Calculations on BaCuSn$_3$ [No. 107] ((100)-plane biaxial strain: -1%) with PBEsol yield an average volume per atom of 25.8 Å³ per atom.